Calculated properties

According to SCAN, Ta2Nb3WC6 (P3m1, trigonal) (remark: doubtful: it includes the strain energy of another functional's geometry) has an enthalpy of formation of -0.5 eV atom⁻¹.